First-principles data

gaseous MoMeF⁻, sextet, anion of: fluoro(methyl)molybdenum | B2GP-PLYP-D3(BJ)//ωB97X-D3(BJ) (remark: a ground state's spin is unsure) | electronic energy of the quartet relative to the sextet: 0.27 eV
gaseous RuS⁺, sextet, cation of: ruthenium monosulfide | B2GP-PLYP-D3(BJ)//ωB97X-D3(BJ) (remark: a ground state's spin is unsure) | electronic energy of the quartet relative to the sextet: 0.34 eV
gaseous FeBr2(CO)2⁺, sextet, cation of: dibromodicarbonyliron | ωB97M-V//ωB97X-D3(BJ) (remark: a ground state's spin is unsure) | electronic energy of the quartet relative to the sextet: 0.24 eV
gaseous CoCl2(NH2)⁺, sextet, cation of: amidodichlorocobalt | PBE0-D3(BJ)//ωB97X-D3(BJ) (remark: the quartet is spin-contaminated, so the true gap may differ much) | electronic energy of the quartet relative to the sextet: 0.48 eV